## ordered Sc0.75In0.25N (No. 166)
DFT-LDA results
remark: doubtful: it includes the strain energy of another functional's geometry
relative energy E_rel (reference: P2/m ordering): -9.813 meV atom⁻¹

## NaLi2F3 (sodium lithium fluoride) (No. 164)
SevenNet-l3i5 (machine-learned potential) results
relative energy E_rel (reference: P2/m ordering): -18.09 meV atom⁻¹

## ordered SnS1.5Se0.5 (No. 8), P3m1 ordering
DFT-LDA results
remark: doubtful: it includes the strain energy of another functional's geometry
relative energy E_rel (reference: P2/m ordering): 3.337 meV atom⁻¹

## ordered Sn0.5Ge0.5Te (No. 6)
SevenNet-l3i5 (machine-learned potential) results
relative energy E_rel (reference: P2/m ordering): -11.62 meV atom⁻¹

## BiSbTe3 (No. 8)
DFT-LDA results
remark: doubtful: it includes the strain energy of another functional's geometry
relative energy E_rel (reference: P2/m ordering): 0.708 meV atom⁻¹